We ran r²SCAN on Zn2Ca2Sr (space group Cmmm) and found that its phonon-limited resistivity at 300 K along the best direction in r2SCAN, with any correction for spin-orbit coupling is 13.33 μΩ cm. We ran phonons at Γ and the response to a field (r²SCAN) on AlAgGeSe4 (space group I-4) and found that its static permittivity, as AMSET was given it is 9.4 and its polar phonon's effective energy is 27 meV.